Within r2SCAN meta-GGA, Ba$_2$O$_8$Rh$_3$ (space group C2/m) is found to have a nearest neighbours (Rh–O) of 1.97 Å and a nearest neighbours (Ba–O) of 2.53 Å.
As$_2$HfO$_8$Sr (space group C2/m) was studied in r2SCAN meta-GGA, where its nearest neighbours (As–O) equals 1.65 Å, its nearest neighbours (Hf–O) equals 2.03 Å and its nearest neighbours (Sr–O) equals 2.56 Å.